First-principles data

Compound & Case & Method & Remark & Work function with the adsorbate present [eV] \\
\hline
bare Cu(100) & reacted F2 (split into 2 × F (on Cu)), coverage 0.99 per nm² & r2SCAN on r2SCAN+rVV10 geometries & other products may be lower & 5.14 \\
bare Al(111) & adsorbed product of the step AlCl3 → AlCl2* + Cl*, coverage 0.91 per nm² & r2SCAN on r2SCAN+rVV10 geometries & the product may have lower forms & 5.02 \\
W(110) (clean surface) & reacted Mo(NtBu)2(NMe2)2 (split into C10H24MoN3 (on W) and C2H6N (on W)), 0.67 nm⁻² coverage & r2SCAN on r2SCAN+rVV10 geometries & other products may be lower & 3.38 \\
Co(0001) (clean surface) & reacted GeCl4 (split into Ge (on Co) and 4 × Cl (on Co)), 1.19 nm⁻² coverage & r2SCAN on r2SCAN+rVV10 geometries & other products may be lower & 5.02 \\